DFT results

- interface between Mo3Zr and a-Al2O3: r2SCAN (remark: a learned potential made the glass) work function Φ of the detached electrode 3.570 eV, rigid work of separation 2.663 J m-2